{"formula": "alpha-cristobalite SiO₂", "lab value": "formation enthalpy -909.5 kJ/mol (α-cristobalite, 298 K)", "xc": "LDA", "remark": "doubtful: it includes the strain energy of another functional's geometry", "formation enthalpy [eV/atom]": -3.14}
{"formula": "Nb1 Si8 Ti2 V1", "sg": "C222", "xc": "PET-OMAD-S (machine-learned potential)", "formation enthalpy [eV/atom]": -0.64}